First-principles data

According to HSE06 ΔSCF on r2SCAN geometries, an osmium atom occupying a gallium lattice site in gallium phosphide (GaP) (charge +1, atom: P with 1 Os at 2.27 Å and 3 Ga at 2.41 Å, 2.3 Å from the defect) (remark: such values missed their lab check, which had only other elements; one k-point can split like atoms by about 0.3 eV) has a core-level P 2p binding-energy shift (relative to the perfect crystal) of 0.66 eV. At the HSE06 ΔSCF on r2SCAN geometries level, a phosphorus atom occupying a silicon lattice site adjacent to a lanthanum atom occupying a hafnium lattice site in hafnium silicate (HfSiO4) in I41/amd (charge -2, atom: P with 3 O at 1.57 Å and 1 Si at 2.30 Å, part of the defect) (remark: such values missed their lab check, which had only other elements) shows a core-level P 2p binding-energy shift (relative to P on Si's site at charge +1) of -3.18 eV. At the r2SCAN ΔSCF level, a vacant oxygen site adjacent to a phosphorus atom occupying a silicon lattice site in zircon-type ZrSiO4 (charge +1, atom: P with 3 O at 1.60 Å, part of the defect) (remark: such values missed their lab check, which had only other elements) shows a core-level P 2p binding-energy shift (relative to P on Si's site at charge +1) of -1.85 eV, an initial-state part of the P 2p shift (relative to P on Si's site at charge +1) of -1.37 eV and a final-state (screening) part of the P 2p shift (relative to P on Si's site at charge +1) of -0.48 eV.